{"formula": "Mg-Ta co-doped wurtzite AlN with 4.17% Mg and 2.08% Ta on the cation sites", "case": "fully relaxed, single Al45Mg2TaN48 SQS", "xc": "PBEsol", "remark": "the same calculation in r2SCAN+rVV10 missed its lab check", "electromechanical coupling kt² [%]": 8.9}